{"formula": "H-covered Si(110) (one H on each first-layer Si) after incorporating 1.6 HF units per nm² of surface", "case": "recoil ejection of SiHF2 from the surface, 4.869 eV center-of-mass recoil of SiHF₂ along the outward normal, with its Si atom 0.91 Å below the highest atom and 1 Si-Si bond to the substrate, cell area 1.25 nm², T = 0 K, one trajectory", "xc": "r2SCAN molecular dynamics", "kinetic energy of the SiHF2 along the normal (at 14.8 fs) [eV]": 4.17, "kinetic energy of the SiHF2 along the normal (at 29.8 fs) [eV]": 3.15, "kinetic energy of the SiHF2 along the normal (at 47.8 fs) [eV]": 2.15, "kinetic energy of the SiHF2 along the normal (at 70.3 fs) [eV]": 1.25, "kinetic energy of the SiHF2 along the normal (at 103.3 fs) [eV]": 0.45}